Computed values

With transition-state theory on r2SCAN+rVV10, we obtain for the reaction C(CH3)3* → H* + CH2C(CH3)2(g) (β-hydride elimination; the group's β H atom goes to a surface Ge atom that is two bonds from its site) at the two atoms of one dimer (Ge-C(CH3)3 and Ge-H) on otherwise unpassivated Si(001)-(2×1) with Ge in the topmost layer (2.36 nm² cell) (remark: not checked against measurements; a spin crossing wasn't calculated; a state with two lone dangling bonds may have a lower, spin-polarized form) a log10 of the rate constant of crossing the barrier in s⁻¹ (400 °C) of 0.1, a log10 of the rate constant of crossing the barrier in s⁻¹ (600 °C) of 3.2, a log10 of the rate constant of crossing the barrier in s⁻¹ (800 °C) of 5.1 and a log10 of the rate constant of crossing the barrier in s⁻¹ (1000 °C) of 6.4.
With transition-state theory on r2SCAN+rVV10, we obtain for the etch step (*O)2SiF(OH) + HF(g) + NH3(g) → (*O)2SiF2 + H2O(g) + NH3(g) (HF replacing OH, with NH3 as the proton's relay) on OH-terminated α-quartz SiO2(0001) (geminal silanols, 9.7 OH/nm²) (1.44 nm² cell) (remark: this method missed its lab check on barriers; a higher saddle may lie on the way; a lower adsorbed state, with the proton already passed, may exist; a proton is already shared or passed in the adsorbed state; the products lie above the transition state; the saddle covers only a later part of the step; the saddle may be that of another motion) a log10 of the rate constant of crossing the barrier in s⁻¹ (from the adsorbed state, 25 °C) of 2.6, a log10 of the rate constant of crossing the barrier in s⁻¹ (from the adsorbed state, 250 °C) of 7.6 and a log10 of the rate constant of crossing the barrier in s⁻¹ (from the adsorbed state, 600 °C) of 10.4.
Calculations on the reaction PH2* → PH* + H* (decomposition of an adsorbed fragment; the group's H moves to a surface Si atom that is two bonds from its site, and its P atom bonds to a surface Si atom that is bonded to its site) at the two atoms of one dimer (Si-PH2 and Si-H) on otherwise clean Si(001)-2×1 with its in-plane lattice constant strained by +1.5% (2.44 nm² cell) with transition-state theory on RPBE//r2SCAN+rVV10 (remark: r2SCAN+rVV10 missed its lab check on barriers; a bare dimer is flat rather than buckled in some state; a spin crossing wasn't calculated; on this stretched face a flat dimer may be lower) yield a log10 of the rate constant of crossing the barrier in s⁻¹ (400 °C) of 5.3, a log10 of the rate constant of crossing the barrier in s⁻¹ (600 °C) of 7.0, a log10 of the rate constant of crossing the barrier in s⁻¹ (800 °C) of 8.0 and a log10 of the rate constant of crossing the barrier in s⁻¹ (1000 °C) of 8.7.
Calculations on the reaction N-Hf(NEtMe)3* + NH3 → N-Hf(NH2)(NEtMe)2* + HNEtMe (co-reactant's ligand exchange; following N-H* + Hf(NEtMe)4 → N-Hf(NEtMe)3* + HNEtMe; the grafted Hf is bonded to one NH and one NH2 of the surface) on β-Si3N4(0001) with mixed NH2 (6.0 per nm²) and NH (6.0 per nm²) termination (1.50 nm² cell) with transition-state theory on rev-vdW-DF2//r2SCAN+rVV10 (remark: r2SCAN+rVV10 missed its lab check on barriers) yield a log10 of the rate constant of crossing the barrier in s⁻¹ (from the adsorbed state, 300 °C) of 5.9 and a log10 of the rate constant of crossing the barrier in s⁻¹ (from the adsorbed state, 400 °C) of 7.0.
Calculations on the reaction Cl* + H* → HCl(g) (recombinative desorption) with one atom from each of two neighbouring top atoms that aren't dimerised (GeH-Cl and GeH-H) on otherwise hydrogen-terminated Ge(001) 2x1 surface (2.56 nm² cell) with transition-state theory on HSE06-D3(BJ)//r2SCAN+rVV10 (remark: r2SCAN+rVV10 missed its lab check on barriers; a lower path may exist) yield a log10 of the rate constant of crossing the barrier in s⁻¹ (300 °C) of -3.7, a log10 of the rate constant of crossing the barrier in s⁻¹ (400 °C) of -1.2 and a log10 of the rate constant of crossing the barrier in s⁻¹ (500 °C) of 0.7.
With transition-state theory on ωB97M-V//r2SCAN+rVV10, we obtain for the reaction OH* + aniline → NHPh* + H2O (surface group's replacement) on α-phase Al2O3(0001) surface after hydroxylation, with an areal density of bridging OH of 15.3 nm⁻² (1.37 nm² cell) (remark: not checked against measurements; a higher saddle may lie on the way; a lower path may exist; the product isn't quite the equation's; the products lie above the transition state) a log10 of the rate constant of crossing the barrier in s⁻¹ (from the adsorbed state, 100 °C) of -25.4, a log10 of the rate constant of crossing the barrier in s⁻¹ (from the adsorbed state, 200 °C) of -17.2, a log10 of the rate constant of crossing the barrier in s⁻¹ (from the adsorbed state, 300 °C) of -11.9 and a log10 of the rate constant of crossing the barrier in s⁻¹ (from the adsorbed state, 400 °C) of -8.1.
Calculations on the reaction O-ZnEt* → O-ZnH* + CH2=CH2 (β-hydride elimination; following O-H* + ZnEt2 → O-ZnEt* + C2H6; the grafted Zn is bonded to one O and one OH of the surface) on hydroxylated wz-ZnO(0001) with 5.6 bridging OH per nm² (1.08 nm² cell) with transition-state theory on RPBE//r2SCAN+rVV10 (remark: not checked against measurements; the polar slab has an unscreened field) yield a log10 of the rate constant of crossing the barrier in s⁻¹ (100 °C) of -9.9, a log10 of the rate constant of crossing the barrier in s⁻¹ (200 °C) of -5.3, a log10 of the rate constant of crossing the barrier in s⁻¹ (300 °C) of -2.2 and a log10 of the rate constant of crossing the barrier in s⁻¹ (400 °C) of 0.0.
Calculations on the reaction CH3* + H* → CH4(g) (recombinative desorption) at two neighbouring atoms of a step's edge (Si-CH3 and Si-H) on stepped 4H-SiC(000-1) surface with bilayer steps, H-terminated except at the reaction site (2.62 nm² cell) with transition-state theory on r2SCAN+rVV10 (remark: this method missed its lab check on barriers; a spin crossing wasn't calculated; a state with two lone dangling bonds may have a lower, spin-polarized form) yield a log10 of the rate constant of crossing the barrier in s⁻¹ (1100 °C) of 0.8, a log10 of the rate constant of crossing the barrier in s⁻¹ (1350 °C) of 2.8 and a log10 of the rate constant of crossing the barrier in s⁻¹ (1600 °C) of 4.2.